Crystal	System	Method	Remark	Result
isolated slab with 6 metal-atom layers built from bulk P42/nmc HfO₂ in the (001) orientation	planes indexed in a 3.6 × 3.6 × 5.2 Å lattice, strained by -3% along both in-plane axes, bare surfaces	r2SCAN+rVV10	not checked against measurements	avg. bond length (cation layer no. 1 from the surface, top/bottom avg.) 2.020 Å; avg. bond length (cation layer no. 2 from the surface, top/bottom avg.) 2.079 Å; avg. bond length (cation layer no. 3 from the surface, top/bottom avg.) 2.096 Å
vacuum-separated ZrO₂ (111) slab containing 5 cation planes and constructed from the non-centrosymmetric orthorhombic structure (space group Pca2_1)	Ps along c, 1 × (Cl⁻ on the + face, H⁺ on the − face) adsorbed per cell of area 46 Å²	r2SCAN+rVV10	not checked against measurements	mean bond length in cation plane 1 from the P+ surface 2.167 Å; mean bond length in cation plane 2 from the P+ surface 2.148 Å; mean bond length in cation plane 3 from the P+ surface 2.149 Å; mean bond length in cation plane 4 from the P+ surface 2.147 Å; mean bond length in cation plane 5 from the P+ surface 2.125 Å